First-principles data

oxygen vacancy with incorporated nitrogen near the interface between amorphous HfO2 and the amorphous InGa3Zn2O8 beneath it, 0.7 Å deep in a-InGa3Zn2O8, measured from interface 1; HSE (remark: one site in one model; a metastable level; the glass itself may hold the carrier; includes a wider rearrangement of the stack; this method missed its lab check); E(+4/+3) − EV, with EV of amorphous InGa3Zn2O8: 2.02 eV
Zn_Al near the a-Al2O3/a-InGa3Zn2O8 interface, at a depth of 0.2 Å in amorphous Al2O3 from interface 2, 4-fold coordinated by O; TASK (remark: one site in one model; one charge is only metastable; the glass itself may hold the carrier; involves a charge at which the stack's own anions bond to each other; the same calculation in HSE06 missed its lab check); E(+1/0) − EV, with EV of amorphous InGa3Zn2O8: 0.12 eV